{"formula": "monoclinic CPb₂Si₇", "sg": "Cm", "xc": "HSE06", "computed band gap [eV]": 0.00}